Compound  Case  Theory  Remark  Result
shorted MIM structure with nickel-terminated NiAl(001) plates and a (001)-oriented P4mm PbZr0.5Ti0.5O3 insulator  16 cation planes thick, ending in (Zr,Ti)O2 below and PbO above, ordered alloy, CsCl-type NiAl strained to fit the film, abrupt single-domain model, at the bottom electrode  PBEsol on r2SCAN+rVV10 geometries  the same calculation in r2SCAN+rVV10 missed its lab check; carriers spilled into the film in r2SCAN+rVV10, so barriers and fields reflect a pinned band edge, not the interface; includes any change in the interface's bonding  n-type SBH difference between polarization states (away from minus toward the electrode) 1.35 eV
(0001)-oriented wurtzite Al0.67Sc0.33N between shorted (111)-oriented platinum electrodes  8 cation planes thick, ordered alloy with zigzag chains of the rarer cation, fcc Pt strained to fit the film, single domain, with In in place of all the outermost cations at its top interface, at the bottom electrode  PBEsol with a finer k-mesh on r2SCAN+rVV10 geometries  the same calculation in r2SCAN+rVV10 missed its lab check; a band edge is near the Fermi level in r2SCAN+rVV10, so carriers may spill into the film; an interface reacted; includes any change in the interface's bonding  n-type SBH difference between polarization states (away from minus toward the electrode) -0.05 eV
a shorted capacitor of polar (Pca21) Hf0.5Zr0.5O2 (001) between Ir(001) electrodes  8 cation planes thick, ordered alloy, fcc Ir strained to fit the film, abrupt single-domain model, polarization counted from cubic fluorite  PBEsol with a finer k-mesh on r2SCAN+rVV10 geometries  the same calculation in r2SCAN+rVV10 missed its lab check; the electrode is strained by up to 7.4%; an electrode reconstructed; includes any change in the interface's bonding  n-type SBH difference between polarization states (away from minus toward the electrode) -0.79 eV
polar orthorhombic Hf0.5Zr0.5O2(111) thin film (space group Pca2_1) with platinum (111) top and bottom electrodes shorted together  6 cation planes thick, ordered alloy, fcc Pt strained to fit the film, abrupt single-domain model, polarization counted from cubic fluorite, with 1/2 N added for each outermost cation at its top interface, at the bottom electrode  PBEsol with a finer k-mesh on r2SCAN+rVV10 geometries  the same calculation in r2SCAN+rVV10 missed its lab check; an electrode reconstructed; includes any change in the interface's bonding  n-type SBH difference between polarization states (away from minus toward the electrode) -0.03 eV
short-circuited W(110)/Pca2_1-Hf0.5Zr0.5O2(001)/W(110) heterostructure  8 cation planes thick, ordered alloy, bcc W strained to fit the film, abrupt single-domain model, polarization counted from cubic fluorite, with Zr in place of all the outermost cations at its top interface, at the top electrode  LDA on r2SCAN+rVV10 geometries  the same calculation in r2SCAN+rVV10 missed its lab check; includes any change in the interface's bonding  n-type SBH difference between polarization states (away from minus toward the electrode) -0.45 eV
ferroelectric Pca2_1 Hf0.5Zr0.5O2(001) film sandwiched between N-terminated TiN(111) electrodes under short-circuit conditions  8 cation planes thick, ordered alloy, rock-salt TiN strained to fit the film, abrupt single-domain model, polarization counted from cubic fluorite, with 1/2 O added and 1/2 H added for each outermost cation at its top interface, at the top electrode  PBEsol with a finer k-mesh on r2SCAN+rVV10 geometries  the same calculation in r2SCAN+rVV10 missed its lab check; an electrode reconstructed; includes any change in the interface's bonding  n-type SBH difference between polarization states (away from minus toward the electrode) 0.80 eV
a shorted capacitor of polar (Pca21) ZrO2 (001) between W(110) electrodes  8 cation planes thick, bcc W strained to fit the film, abrupt single-domain model, polarization counted from cubic fluorite, with 1/2 O removed and 1/2 N added for each outermost cation at its top interface, at the top electrode  LDA on r2SCAN+rVV10 geometries  the same calculation in r2SCAN+rVV10 missed its lab check; includes any change in the interface's bonding  n-type SBH difference between polarization states (away from minus toward the electrode) 0.10 eV
a shorted capacitor of polar (Pca21) Hf0.5Zr0.5O2 (111) between Ru(0001) electrodes  6 cation planes thick, ordered alloy, hcp Ru strained to fit the film, abrupt single-domain model, polarization counted from cubic fluorite, with Nb in place of the metal of the electrode's first plane at its top interface, at the top electrode  r2SCAN+rVV10  this method missed its lab check; includes any change in the interface's bonding  n-type SBH difference between polarization states (away from minus toward the electrode) -0.24 eV; effective electrode screening length (λ_eff) -0.030 Å
shorted capacitor of polar (Pca21) Hf0.5Zr0.5O2 (001) on Ti-ended TiN(111) and under Ta(110)  8 cation planes thick, ordered alloy, rock-salt TiN and bcc Ta strained to fit the film, abrupt single-domain model, polarization counted from cubic fluorite, at the bottom electrode  PBEsol on r2SCAN+rVV10 geometries  the same calculation in r2SCAN+rVV10 missed its lab check; includes any change in the interface's bonding  n-type SBH difference between polarization states (away from minus toward the electrode) 0.49 eV
ferroelectric Pca2_1 HfO2(001) film sandwiched between N-terminated NbN(111) electrodes under short-circuit conditions  8 cation planes thick, rock-salt NbN strained to fit the film, abrupt single-domain model, polarization counted from cubic fluorite  r2SCAN+rVV10  this method missed its lab check; an electrode reconstructed; includes any change in the interface's bonding  n-type SBH difference between polarization states (away from minus toward the electrode) -1.46 eV; effective electrode screening length (λ_eff) -0.093 Å
a shorted capacitor of wurtzite GaN (0001) between V-ended VN(111) electrodes  8 cation planes thick, rock-salt VN strained to fit the film, single domain  LDA on r2SCAN+rVV10 geometries  the same calculation in r2SCAN+rVV10 missed its lab check; an interface reacted; carriers spilled into the film in r2SCAN+rVV10, so barriers and fields reflect a pinned band edge, not the interface; includes any change in the interface's bonding  n-type SBH difference between polarization states (away from minus toward the electrode) -2.01 eV
short-circuited Pd(111)/Pca2_1-Hf0.5Zr0.5O2(001)/Pd(111) heterostructure  8 cation planes thick, ordered alloy, fcc Pd strained to fit the film, abrupt single-domain model, polarization counted from cubic fluorite  r2SCAN+rVV10  this method missed its lab check; the electrode is strained by up to 5.4%; includes any change in the interface's bonding  n-type SBH difference between polarization states (away from minus toward the electrode) -0.65 eV; effective electrode screening length (λ_eff) -0.046 Å
wurtzite-phase Ga0.67Sc0.33N (0001) layer between two grounded N-terminated HfN (111) contacts  8 cation planes thick, ordered alloy with zigzag chains of the rarer cation, rock-salt HfN strained to fit the film, abrupt single-domain model  PBEsol with a finer k-mesh on r2SCAN+rVV10 geometries  the same calculation in r2SCAN+rVV10 missed its lab check; an electrode reconstructed; includes any change in the interface's bonding  n-type SBH difference between polarization states (away from minus toward the electrode) 1.42 eV
a shorted capacitor of polar (Pca21) Hf0.5Zr0.5O2 (001) between Mo(110) electrodes  8 cation planes thick, ordered alloy, at +2% biaxial strain, bcc Mo strained to fit the film, abrupt single-domain model, polarization counted from cubic fluorite  PBEsol with a finer k-mesh on r2SCAN+rVV10 geometries  the same calculation in r2SCAN+rVV10 missed its lab check; includes any change in the interface's bonding  n-type SBH difference between polarization states (away from minus toward the electrode) -0.16 eV